First-principles data

CuFe<sub>2</sub>Zr<sub>3</sub>, (110) slab, thickness t ≈ 9 Å; SOGGA; work function φ 3.97 eV
Mg2Pd5Al (space group Pbam), (100) surface, 13.5 Å film; optB88-vdW; work function φ 4.03 eV
Ir<sub>3</sub>Hf<sub>5</sub> (space group P6<sub>3</sub>/mcm, #193), Ti<sub>Hf</sub> (8-fold site), 1 in every 20 substituted; r²SCAN; substitution energy E<sub>sub</sub> -0.20 eV
W<sub>3</sub>Mg<sub>4</sub>TeO<sub>16</sub> (space group C2, #5); PET-OMat-S+D3(BJ) (machine-learned potential); shear sound speed (polycrystalline) 3.413 km/s; Debye temperature Θ<sub>D</sub> from the average sound velocity 505.5 K
Pt3Ni3Ge4 (space group Amm2), neutral Ge vacancy (next to 4 Ni and 4 Pt), 30-atom cell, from the pure elements; PET-OMat-S (machine-learned potential); formation enthalpy 1.71 eV
Ni<sub>7</sub>W<sub>6</sub>(10-11) surface (space group R-3m, #166), 12.1 Å thick film; vdW-DF3-opt1; density of states within about 0.2 eV of the Fermi energy 1.162 states/eV per atom
AgSnSb (space group F-43m); HSE06; V/N 26.4 Å^3/atom
Pt<sub>2</sub>WTiSi<sub>4</sub> (space group P4/mmm, #123), neutral V<sub>Pt</sub> (next to 2 Pt, 8 Si and 4 W), vs. pure elements, 32 atoms/cell; r2SCAN-L (remark: doubtful: it includes the strain energy of another functional's geometry); formation enthalpy 1.31 eV
TaKO<sub>3</sub> (space group C2/m, #12), neutral Li<sub>i</sub>, periodic cell with 30 atoms; DD-RSH-CAM; computed maximum bandgap in the neighbourhood of the Fermi energy 4.689 eV; computed E<sub>LUMO</sub> − E<sub>HOMO</sub> 2.972 eV; total spin magnetic moment of the cell 1 μ_B; vs lab value: undoped TaKO3 (perovskite): band gap 3.5 eV (indirect)
Hf4C3 (space group R-3m), (11-20) surface, 6.5 Å film; HSE06; work function φ 3.09 eV
V<sub>2</sub>Mn<sub>2</sub>O<sub>7</sub> (space group P-1, #2), neutral vanadium on the Mn site, periodic cell with 66 atoms; r2SCAN+rVV10; total spin magnetic moment of the cell 58 μ_B; largest local spin magnetic moment μ<sub>spin</sub> 4.234 μ_B
scheelite VScO<sub>4</sub>, Cu<sub>V</sub>, 1 in every 10 substituted; WC; total spin magnetic moment of the cell 2 μ_B; largest local spin magnetic moment μ<sub>spin</sub> 0.344 μ_B
SnGe2SeTe2 (space group Cm), (010) surface, 4.2 Å film; PBEsol; E<sub>vac</sub> − E<sub>CBM</sub> 4.00 eV
RhCu2Al4 (space group Cmmm), neutral Cu-on-Rh antisite, 42-atom cell, from the pure elements; PBEsol; formation enthalpy 2.00 eV
Cu<sub>5</sub>Rh(10-10) surface (space group R32, #155), 5.1 Å thick film; HSE12; density of states within about 0.2 eV of the Fermi energy 0.241 states/eV per atom
CaH<sub>2</sub>O<sub>2</sub> (space group P-3m1, #164), neutral V<sub>Ca</sub>, vs. pure elements, 45 atoms/cell; rVV10; formation enthalpy 10.22 eV
Sc3RhNi2Sn3, (10-10) film, about 13 Å thick (on the ordered crystal's own axes), with Hf for the outermost Sc; optB88-vdW; density of states within about 0.2 eV of the Fermi energy 0.646 states/eV per atom
Ag<sub>2</sub>Pd(001) surface (space group I4/mmm, #139), 11.8 Å thick film; r2SCAN+SOC; density of states within about 0.2 eV of the Fermi energy 0.352 states/eV per atom
PtRb<sub>2</sub>H<sub>4</sub> (space group P4<sub>2</sub>/mnm, #136); HSE06; computed maximum bandgap in the neighbourhood of the Fermi energy 4.467 eV; computed E<sub>LUMO</sub> − E<sub>HOMO</sub> 4.467 eV
MnGa2S4 (space group R3m), sheet, 2 layers; r²SCAN (remark: doubtful); work function φ 6.08 eV
WCr4 (space group I4/m); MACE-MPA-0 (machine-learned potential); formation energy 0.07 eV atom⁻¹
Pd<sub>3</sub>CoSi<sub>4</sub> (space group Pm, #6); TM; density of states within about 0.4 eV of the Fermi energy 0.283 states/eV per atom
Ba2CaCu2ZnO6 (space group P4/mmm), neutral O vacancy (5-fold site), 48-atom cell; r²SCAN; density of states within about 0.4 eV of the Fermi energy 0.124 states/eV per atom
Pb4GeTe5 (space group C2/m), neutral Pb vacancy (site 2 of 2), 30-atom cell, from the pure elements; TM (remark: doubtful: it includes the strain energy of another functional's geometry); formation enthalpy 1.88 eV